Computed values

| Crystal | Space group | Theory | Formation energy [eV per atom] |
|---|---|---|---|
| monoclinic Hg₃Bi₂S₂Cl₈ | C2/m | r2SCAN+D4 | -0.9 |
| Ti3CoPd2Ge3 | Amm2 | GGA-PBEsol | -0.7 |